Crystal  Space group  Case  Theory  Remark  Result
rhombohedral MnFeTi(PO4)3  R3c, no. 161  at 600 K  r2SCAN+U  -  third-order force as a percentage of the second-order force for classical thermal displacements 18; Γ_4ph as a percentage of Γ_total for heat-carrying phonons 30; tunnelling contribution as a percentage of thermal conductivity 55
orthorhombic LaO(O2)  Cmcm, no. 63  -  DFT-r2SCAN  without LO-TO splitting  top zone-centre optical mode 1229 cm-1